{"formula": "(101) surface of α-cristobalite SiO₂ with a single-silanol density of 4.9 nm⁻²", "case": "C atom (in a molecule with no bond to the surface; bonded to N and 3 C; one of 2 alike) of intact adsorbed Mo(NtBu)2(NMe2)2, coverage 0.61 per nm²", "xc": "HSE06 ΔSCF on r²SCAN+rVV10 geometries", "remark": "not checked against measurements", "core-level C 1s binding-energy shift (relative to C bonded to N and 3 C in gaseous Mo(NtBu)2(NMe2)2) [eV]": 0.54}
{"formula": "bare amorphous HfO2", "case": "C atom (bonded to 3 H and O) of intact adsorbed MeOH, coverage 0.84 per nm²", "xc": "r²SCAN ΔSCF on r²SCAN+rVV10 geometries", "remark": "not checked against measurements; one small patch, and a learned potential made the glass; at best metastable, as a reacted form is lower", "C 1s binding energy shift relative to C bonded to 3 H and O in gas-phase methanol [eV]": -0.35, "initial-state part of the C 1s shift (relative to C bonded to 3 H and O in gaseous MeOH) [eV]": 1.13, "final-state (screening) part of the C 1s shift (relative to C bonded to 3 H and O in gaseous MeOH) [eV]": -1.48}